Simulation summary

## TiCo<sub>2</sub>Al<sub>2</sub> (I4/mmm), under 2 GPa
EAM (force field) results
volume: 14 Å³/atom

## Hg<sub>4</sub>SSe<sub>3</sub> (R3m)
r²SCAN results
volume: 29 Å³/atom